Crystal, Symmetry, Theory, Calculated maximum bandgap in the neighbourhood of the Fermi energy [eV], Calculated energy gap between occupied and unoccupied states [eV]
tetragonal Li2ZnOSe, No. 123, DFT-HSE06, 1.251, 1.251